Calculated properties

## bare monoclinic HfO2(001), O atom (bonded to N, and to 2 Hf of the surface) of intact adsorbed N2O, coverage 0.95 per nm²
r²SCAN on r²SCAN+rVV10 geometries results
remark: the surface is metastable, as it has a lower form
O Bader charge (ground state): -0.83 e
final-state partial charge on O from Bader analysis, including the charge of the core hole: -0.51 e
Bader electron gain ΔN of the adsorbate in response to core ionization (overestimates the transferred charge): 0.42

## gas-phase dissociative electron attachment e⁻ + BCl2(acac) → BCl(acac) + Cl⁻, acac: acetylacetonato
CCSD(T)//ωB97X-D3(BJ) results
remark: not checked against measurements
thermodynamic energy threshold E_thr at 0 K: -0.23 eV

## O interstitial defect in the vicinity of the orthorhombic Hf0.5Zr0.5O2(100)/a-SiO2 interface, 3.0 Å into the orthorhombic Hf0.5Zr0.5O2 from interface 2, bonded to 1 Hf + 2 Zr at charge +1, bonded to 1 Hf + 2 Zr at charge -2
HSE06 hybrid DFT results
remark: one site in one model; the defect moves or rebonds away from this site; its depth differs with its charge
total spin magnetization in charge state +1: 1 μ_B
shortest bond length of the O atom, to Zr, charge state +1: 2.022 angstrom
partial charge of the oxygen atom from intrinsic atomic orbitals, charge state +1: -0.81 e
largest Hirshfeld atomic magnetic moment, on O, in charge state +1: 0.58 μ_B

## RuAl(110) slab with Al/Ru termination and a CH3C adsorbate layer, surface cell area 1.01 nm²
rev-vdW-DF2 results
remark: not checked against measurements
adlayer formation energy per adsorbate at 8.9/nm², with gaseous CH4 and H2 as reference states: 1.60 eV
adlayer formation energy per adsorbate at 9.9/nm², with gaseous CH4 and H2 as reference states: 1.83 eV

## wurtzite GaN (P63mc), Ca on Ga's site next to F on N's site, charge -1
r2SCAN meta-GGA results
remark: such values missed their lab check
initial-state ΔBE(N 1s) vs. defect-free crystal (single atom at r = 2.6 Å from defect center): -1.40 eV
initial-state ΔBE(N 1s) vs. defect-free crystal (single atom at r = 2.9 Å from defect center): -0.29 eV
initial-state ΔEB(N 1s), defective minus perfect crystal, for a single atom 3.0 Å from the defect centre (lower signed value of 2 site types there): -1.33 eV
initial-state N 1s core-level binding energy shift relative to the pristine crystal for an atom 3.0 Å from the defect center (higher value of 2 inequivalent site types at that distance): -0.46 eV
initial-state ΔBE(N 1s) vs. defect-free crystal (single atom at r = 3.1 Å from defect center): -1.31 eV
initial-state ΔBE(N 1s) vs. defect-free crystal (single atom at r = 3.4 Å from defect center): -0.29 eV

## bare Ir(111), gain peak (mostly the antisymmetric deformation of CH3 bonded to C) in the infrared difference spectrum (after less before, reacting groups only, field normal to the surface, 20 cm-1 line width) of the step ZnEt2 → ZnEt* + Et*, 1.0 nm² cell
r²SCAN+rVV10 results
remark: not checked against measurements; noisy force constants; the product may have lower forms
ΔIIR gained per cell (equal-height single line): 1.5 km/mol

## W(CO)6 adsorbed on bare In0.5Ga0.5As(110), coverage 0.69 per nm², intact
ωB97M-V//r²SCAN+rVV10 results
remark: the same calculation in r2SCAN+rVV10 missed its lab check; the alloy is an ordered stand-in
Ead (negative values indicate attraction to the surface): -0.69 eV

## reaction Co(tmeda)Cl2* → Co(CH3N(CH2)CH2CH2N(CH3)CH3)Cl2* + H* on Co/Si-terminated CoSi(100) precovered with 2.6 N(CH3)2 per nm², 1.56 nm² cell, tmeda: tetramethylethylenediamine
harmonic transition-state theory on rev-vdW-DF2 results
remark: this method missed its lab check on clean surfaces' barriers; the barrier may be far too high, as the path may not begin at the reactant's lowest pose; any barrier to entering the layer is left out; may be too fast, as any rise to the separated fragments isn't counted
log10 γ (reaction probability per gas-phase collision with the surface, no blocking by the layer, 300 °C): -2.2

## O dangling bond (backed by two Al) with Cl in place of the O near the interface of amorphous Al2O3 on monolayer WSe2, at a depth of 1.3 Å in amorphous Al2O3 from interface 1
r²SCAN+rVV10 results
remark: one site in one model; the defect moves or rebonds away from this site; includes a wider rearrangement of the stack; not checked against measurements
passivation reaction energy (negative if exothermic) exchanging atoms with Cl2 molecules and O2 molecules (Fermi level at mid-gap of monolayer WSe2): 1.72 eV

## amorphous GaZnO_x (Ga/Zn = 5/1), Ga atom (bonded to 4 O; 2.80 Å from the defect) at an O vacancy with one H 2.4 Å away (charge -1; as H on metal; the missing O was bonded to 2 Ga and 1 Zn; the metals nearest to the vacant site are Ga at 1.5 Å, Zn at 1.7 Å, Ga at 2.1 Å, Ga at 2.6 Å and Ga at 2.9 Å)
r2SCAN meta-GGA results
remark: not checked against measurements; a learned potential made the glass; metals trap two of the electrons; without the cell's charged background, about 0.2 eV higher per unit of positive charge; with the core hole its sign may differ
initial-state ΔBE(Ga 1s) vs. the Ga mean in the defect-free film: -0.29 eV
initial-state gallium 1s core-electron binding energy minus that of the same atom without the defect: 0.01 eV

## zinc-blende InP (F-43m), antisite phosphorus on the indium sublattice, total magnetic moment 1 μB for q = +1 and 0 μB for q = 0, metastable configuration at q = 0
HISS results
remark: such values missed their lab check
PL FWHM (0 K, hole capture, initial charge 0): 0.15 eV

## 2H-AlN, complex formed by a substitutional sulfur impurity at the nitrogen site and an aluminum monovacancy, charge +1, spin 3/2, about Cs symmetry, nucleus: S with 3 Al at 2.26 to 2.30 Å, part of the defect, 2.93 Å from the atom with the most spin
PBEsol on HSE06 geometries results
remark: the ground state is unsure; the isotropic part lacks core polarization
isotropic component of the sulfur-33 hyperfine interaction: 33.3 MHz
anisotropic ³³S hyperfine parameter b (A∥ = a + 2b): 4.48 MHz

## glassy SiO_x at x = 1.75 (Si40O70 structural model), one He atom
PBE0-D3(BJ) on r²SCAN+rVV10 geometries results
remark: not checked against measurements; the glass is a bond-switching model
permeation energy barrier ΔE_perm (top of the easiest pathway through the glass, with the free gas as zero), median value for 5 cells: 0.22 eV

## elementary step CH2CCHC(CH2)O* + * → CH2C(O)CHCCH* + H* on NiAl(100) with Al termination
harmonic transition-state theory on r²SCAN+rVV10//rev-vdW-DF2 results
remark: the same calculation in rev-vdW-DF2 missed its lab check on barriers
log10 of the forward rate constant in s⁻¹ at 200 °C: 6.7
log10 of the forward rate constant in s⁻¹ at 300 °C: 7.8
log10 of the forward rate constant in s⁻¹ at 400 °C: 8.6
log10 of the reverse rate constant in s⁻¹ at 300 °C, per site at unit coverages: 4.1

## Ta2C (P-3m1), vacancy-mediated migration of potassium, substituting for Ta, as a complex with a vacant Ta site
PBEsol on r²SCAN geometries results
remark: the same calculation in r2SCAN missed its lab check
diffusion activation energy at constant vacancy concentration: 2.07 eV

## alpha-Al2O3 (R-3c), complex formed by a substitutional carbon impurity at the oxygen site and a substitutional fluorine impurity at the oxygen site, charge +1, spin 1, about C1 symmetry, nucleus: O with 4 Al at 1.86 to 2.09 Å, 2.56 Å from the atom with the most spin
HSE06 hybrid DFT results
remark: the ground state is unsure
local p-channel spin population (PAW-sphere projection): 0.056 electrons

## Ni2Si (Pnma), freestanding [010]-oriented nanowire, 0.57 nm in diameter,, 9 atoms per unit cell, composition Ni6Si3, T = 300 K, transport along the wire axis
PBEsol on rescaled r²SCAN geometries results
remark: not checked against measurements; functionals differ widely on its moments
ballistic electrical conductance for a chemical potential shift of -0.2 eV: 3.08 G₀
ballistic electrical conductance for a chemical potential shift of +0.1 eV: 1.83 G₀
ballistic electrical conductance for a chemical potential shift of +0.2 eV: 3.48 G₀

## fluorite CaF2, complex formed by a substitutional oxygen impurity at the fluorine site and a fluorine interstitial, most stable configuration of each charge state
HSE06 hybrid DFT results
remark: the spin is unsure; not checked against measurements
lowest eigenvalue of the elastic dipole tensor in charge state 0 (positive for lattice expansion): 3.3 eV
median of the three elastic dipole tensor eigenvalues for the defect with charge 0 (positive when the crystal tends to expand): 5.7 eV
largest principal value of the elastic dipole tensor in charge state 0 (positive for lattice expansion): 5.7 eV

## GaAs (F-43m) with Sn on 6.25% of the As sites (1.4×10²¹ cm⁻³), periodic array of neutral dopants, at the undoped r2SCAN lattice, no spin-orbit coupling
LAK on r²SCAN geometries results
remark: not checked against measurements
mean position of the Sn p level within the valence band, referenced to Ev: -0.81 eV
bottom of the Sn p level in the valence band (above the valence band edge): -0.97 eV
upper bound of the Sn p resonance in the valence band relative to the VBM: -0.68 eV
electron occupancy of the resonant Sn p level in the valence band: 100 %
share on Sn of the Sn p level in the valence band: 28 %

## aqueous cleavage of the Si-C bond of SiF3-C≡CH (a cluster model of a low-k film, as made or after a plasma) by water, in neat water with 3 additional explicit waters, associative route
DLPNO-CCSD(T)/CBS//B3LYP-D4 plus ωB97M-V/SMD solvation results
remark: this method missed its lab check; in ωB97M-V/SMD it lies below a neighboring minimum, so is no barrier from that side
ΔG(separated reactants → TS2) at 25 °C (H transfer): 14.6 kJ/mol

## amorphous InGaZnO4 with 6.9 OH per nm², band of the bend of OH bonded to Ga and W (the higher in wavenumber of 2 such; one mode per cell) at the reacting site before the step O-WF5* + H2O → O-WF4(OH)* + HF (earlier: WF6 binds at O-H and loses F as HF), 1.2 nm² cell
DFT (PBEsol) results
remark: such values missed their lab check in r2SCAN+rVV10; one small patch, and a learned potential made the glass
wave number (harmonic): 894 1/cm

## amorphous SiO2 with one OH group per six Si atoms (Si36O75H6 model), reaction Si-O + CH3OH → Si-OCH3 + H-O of one molecule with one Si-O bond, one bond selected for low ETS, r = 1.63 Å, CN(attacked Si) = 4 O, CN(leaving O) = 2 Si, θ(Si–O–Si) = 136°
r²SCAN+rVV10 results
remark: the glass is a bond-switching model; other bonds change too
zero-point energy correction to the pre-reaction complex energy (relative to the free gas and the empty glass): 0.09 eV

## the gas-phase dissociative ionization e⁻ + WCp(NO) → WCp + NO⁺ + 2 e⁻
CCSD(T)//ωB97X-D3(BJ) results
remark: not checked against measurements; some of this molecule's thresholds have a large triples correction; a ground state's spin is unsure; a structure keeps a stray imaginary mode
thermodynamic energy threshold E_thr at 0 K: 13.02 eV

## amorphous InGaZnO_x (In/Ga/Zn molar ratio 1/3/2), O atom (bonded to 2 In, 1 Ga and 1 Zn; 3.88 Å from the defect) at interstitial H (charge +1; as a hydroxyl; nearest metals Zn at 2.3 Å, Ga at 2.3 Å, Zn at 2.8 Å, Ga at 2.9 Å and Ga at 3.0 Å)
r2SCAN meta-GGA results
remark: not checked against measurements; a learned potential made the glass; includes a lasting rearrangement of the glass; without the cell's charged background, about 0.2 eV higher per unit of positive charge; with the core hole its sign may differ
initial-state ΔBE(O 1s) vs. the O mean in the defect-free film: 0.26 eV
initial-state oxygen 1s core-electron binding energy minus that of the same atom without the defect: 0.10 eV

## α-quartz SiO2(10-10) with 7.6 vicinal silanols per nm², surface O atom (bonded to Si, and to O of the adsorbate; 2.2 Å below the adsorbate-free surface's top heavy atom) beside adsorbed atomic O, coverage 0.76 × 10¹⁴ cm⁻²
r²SCAN ΔSCF on r²SCAN+rVV10 geometries results
remark: its lab check passed, but had no case like this; at best metastable, as a reacted form is lower; a bond of the surface opens
initial-state O 1s chemical shift referenced to the substrate signal: 1.39 eV

## Mo(110) with 0.5 ML O in threefold hollows, (2×1), one impact of a neutral 50 eV Ar atom, incident at 30° from the normal, on a line that passes 0.18 Å from Mo at the top and 1.82 Å from O 1.1 Å above the top, slab at 0 K, at the moment of the greatest force on the projectile
r2SCAN meta-GGA results
remark: not checked against measurements; one trajectory, not a mean
potential energy relative to the slab at rest and the projectile at infinity: 36.22 eV

## cubic Y2O3 (Ia-3), complex formed by a substitutional germanium impurity at the yttrium site and a substitutional zirconium impurity at the yttrium site, charge +1, spin 1/2, on the Y site with 6 O at a mean 2.28 Å and the Y site with 6 O at a mean 2.28 Å, about C1 symmetry, nucleus: O with 1 Ge at 1.90 Å and 3 Y at 2.37 to 2.52 Å, 1.9 Å from the atom with the most spin
r²SCAN on HSE06 geometries results
remark: this charge is never the stable one; in a test radical the isotropic part was over 25% off the all-electron value
a_iso(¹⁷O): -86.9 MHz
anisotropic ¹⁷O hyperfine coupling constant b (A∥ = a + 2b): -19.8 MHz

## beta-Si3N4 (P63/m), complex formed by a substitutional carbon impurity at the silicon site and a substitutional hafnium impurity at the silicon site, charge -1, spin 1/2, about Cs symmetry, nucleus: C with 3 N at 1.38 to 1.46 Å, part of the defect and with the most spin
r²SCAN on HSE06 geometries results
N↑ − N↓ in the atom's Voronoi cell: 0.634 electrons

## clean Cu(111), Cl atom (in Cl2MoO; bonded to Mo, and to Cu of the surface; one of 2 alike) of the adsorbed product of the step MoO2Cl2 → MoOCl2* + O*, coverage 1.14 × 10¹⁴ cm⁻²
r²SCAN ΔSCF on r²SCAN+rVV10 geometries results
remark: not checked against measurements; not fully relaxed in its magnetic state; the product may have lower forms
Cl 2p3/2 binding energy shift relative to Cl bonded to Mo in gas-phase MoO2Cl2 (work function of the adsorbate-free surface added): -2.93 eV
Cl 2p3/2 BE shift, initial-state part (adsorbate-free surface WF added, reference: Cl bonded to Mo in gas-phase MoO2Cl2): -0.11 eV
Cl 2p3/2 BE shift due to final-state effects, referenced to Cl bound to Mo in MoO2Cl2 vapor (WF of the adsorbate-free surface added to the BE): -2.82 eV

## antiparallel ZnBr2 bilayer (CdI2 structure type) for the AbC AcB-to-AbC BaC sliding transition, anion positions in capital letters, lowest atomic plane first
optB86b-vdW results
remark: the same calculation in r2SCAN+rVV10 missed its lab check; sensitive to the choice of valence shells
domain wall (DW) width (shear type, Frenkel-Kontorova estimate): 3.08 nm

## hexagonal La2O3 (P-3m1), complex formed by a substitutional fluorine impurity at the oxygen site and an oxygen monovacancy, charge -1, spin 1, on the O site with 6 La at a mean 2.73 Å and the O site with 4 La at a mean 2.39 Å, about Cs symmetry, nucleus: La with 5 O at 2.31 to 2.84 Å and 1 F at 2.95 Å, 3.81 Å from the atom with the most spin, mean of 2 alike
HSE06 hybrid DFT results
N↑ − N↓ in the atom's Voronoi cell: 0.163 electrons
site-projected net spin of s character (PAW sphere): 0.002 electrons
local p-channel spin population (PAW-sphere projection): 0.007 electrons
integrated d spin density inside the atomic PAW sphere: 0.059 electrons
f-projected spin magnetization within the atom's PAW sphere: 0.009 electrons

## the aqueous cleavage of the Si-N bond of Si(NHSiH3)(NH2)2-NHSiH3 (a cluster model of silicon nitride) by water, 3 further explicit waters, in pure water, associative path
ωB97M-V/C-PCM//B3LYP-D4 results
remark: this method missed its lab check; in ωB97M-V/SMD it lies below a neighboring minimum, so is no barrier from that side
ΔG(separated reactants → H-transfer TS3) at 25 °C: 51.0 kJ/mol